At the HSE06-D3(BJ)//r²SCAN+rVV10 level, the etch step (*O)3Si(CH3) + HF(g) + NH3(g) → (*O)3SiF + CH4(g) + NH3(g) (HF replacing CH3, with NH3 as the proton's relay) on amorphous SiO2 with 4.1 × 10¹⁴ Si-CH3 groups/cm² (at the Si that starts bonded to O at 1.61, O at 1.64, O at 1.66 and C at 1.84 Å, whose 1.84 Å bond breaks, 1.45 nm² cell) (remark: one patch of a glass that a learned potential made; one site of one small amorphous model; the saddle covers only a later part of the step) shows a calculated gap of the thin slab with its surface states (at the transition state) of 5.37 eV. According to r²SCAN+rVV10, the reaction AsH3(g) + Cl* → AsH2* + HCl(g) (exchange with a surface group; the two bonds swap partners) at a surface Si atom on Si(001)-(2×1):Cl (2.36 nm² cell) (remark: its k-points omit Γ, so the gap may be too wide) has a calculated gap of the thin slab with its surface states (before the step) of 1.84 eV and a calculated gap of the thin slab with its surface states (after the step, with any gaseous product gone) of 1.84 eV. At the r²SCAN+rVV10 level, the etch step (*N)ZrF3 + HF(g) → *NH + ZrF4(g) (HF breaking the last Zr-N back bond; once the site has reacted with 2 HF; Zr in place of the reacting Si atom; the site also has a dative bond to *NH2) on (0001)-oriented β-Si3N4 covered by NH2 and NH species at respective areal densities of 6.0 and 6.0 per nm² (1.50 nm² cell) shows a calculated gap of the thin slab with its surface states (before the step) of 3.89 eV, a calculated gap of the thin slab with its surface states (at the transition state) of 3.91 eV and a calculated gap of the thin slab with its surface states (after the step, with any gaseous product gone) of 3.73 eV. At the HSE06-D3(BJ)//r²SCAN+rVV10 level, the etch step (*Ge)(*GeH)GeF2 + HF(g) + H2O(g) → (*Ge)GeF3 + *GeH2 + H2O(g) (HF breaking the Ge-Ge chain bond, with H2O as the proton's relay; once the site has reacted with 1 HF) on Ge(110) with a single hydrogen atom chemisorbed on each first-layer germanium atom (1.36 nm² cell) (remark: its k-points omit Γ, so the gap may be too wide) shows a calculated gap of the thin slab with its surface states (before the step) of 2.41 eV, a highest occupied level of the slab (before the step, relative to vacuum) of -5.42 eV, a lowest unoccupied level of the slab (before the step, relative to vacuum) of -3.01 eV, a calculated gap of the thin slab with its surface states (at the transition state) of 1.71 eV, a calculated gap of the thin slab with its surface states (after the step, with any gaseous product gone) of 2.12 eV and a highest occupied level of the slab (after the step, with any gaseous product gone, relative to vacuum) of -5.64 eV.